First-principles data

At the r2SCAN+rVV10 level, chalcopyrite lithium gallium telluride shows a calculated density of 4.65 g/cm3, a ΔE vs. competing phases of -20 meV per atom and an E_coh per atom of 3.12 eV/atom.
At the r2SCAN+rVV10 level, Nb3Se2S4 in C2/m shows a calculated density of 5.10 g/cm3, a ΔE vs. competing phases of 53 meV per atom, an E_coh per atom of 5.34 eV/atom and a D(E_F) of 0.42 per eV per atom.
According to DFT-r2SCAN, Mg2C3 in C2/m has a calculated density of 2.58 g/cm3 and a ΔE vs. competing phases of 123 meV per atom. In experiments on Mg2C3 (C2/m), the density is 2.58 g/cm³ (β, monoclinic).
According to DFT-r2SCAN, Mg8Ag in Cmcm has a calculated density of 2.62 g/cm3, a ΔE vs. competing phases of 26 meV per atom, an E_coh per atom of 1.87 eV/atom and a D(E_F) of 0.288 per eV per atom.
According to r2SCAN+rVV10, CsCuZrS3 in Cmcm, no. 63 has a calculated density of 4.51 g/cm3, a ΔE vs. competing phases of -114 meV per atom and an E_coh per atom of 4.88 eV/atom.
At the r2SCAN+U level, spinel MgRh2O4 in Fd-3m shows a calculated density of 6.26 g/cm3 and a ΔE vs. competing phases of -8 meV per atom.
At the r2SCAN+U level, Ga2Ti2O7 in P-1 shows a calculated density of 4.55 g/cm3.
According to r2SCAN+rVV10, AgSb2As in P4mm has a calculated density of 7.42 g/cm3, a ΔE vs. competing phases of 125 meV per atom, an E_coh per atom of 2.84 eV/atom and a D(E_F) of 0.35 per eV per atom.
At the r2SCAN+rVV10 level, ordered Mg0.8Cd0.2Se in P3m1, no. 156 shows a calculated density of 3.78 g/cm3, a ΔE vs. competing phases of 17 meV per atom and an E_coh per atom of 3.52 eV/atom.
At the r2SCAN+U level, La2MgNiO6 in R-3, no. 148 shows a calculated density of 6.65 g/cm3 and a ΔE vs. competing phases of -9 meV per atom.
At the DFT-r2SCAN level, TbPt2Sn in P6_3/mmc, no. 194 shows a calculated density of 13.72 g/cm3, a ΔE vs. competing phases of -25 meV per atom and a D(E_F) of 0.45 per eV per atom.
At the DFT-r2SCAN level, K5Na3Nb5W3O24 in P1, no. 1 shows a calculated density of 5.60 g/cm3, a ΔE vs. competing phases of 13 meV per atom, an E_coh per atom of 5.88 eV/atom and a D(E_F) of 0.15 per eV per atom.
At the DFT-r2SCAN level, NbZn2Ga in P4/mmm, no. 123 shows a calculated density of 8.14 g/cm3, a ΔE vs. competing phases of -24 meV per atom, an E_coh per atom of 3.37 eV/atom and a D(E_F) of 0.20 per eV per atom.
According to DFT-r2SCAN, tristrontium tungstate (Sr3WO6) in Fm-3m, no. 225 has a calculated density of 5.87 g/cm3, a ΔE vs. competing phases of 145 meV per atom and an E_coh per atom of 5.89 eV/atom.
At the r2SCAN+rVV10 level, SrIr2Sn2 in P4/nmm, no. 129 shows a calculated density of 10.73 g/cm3, a ΔE vs. competing phases of -15 meV per atom, an E_coh per atom of 5.34 eV/atom and a D(E_F) of 0.46 per eV per atom.
At the DFT-r2SCAN level, SmNbB4 in P6/mmm, no. 191 shows a calculated density of 7.36 g/cm3, a ΔE vs. competing phases of -19 meV per atom and a D(E_F) of 0.14 per eV per atom.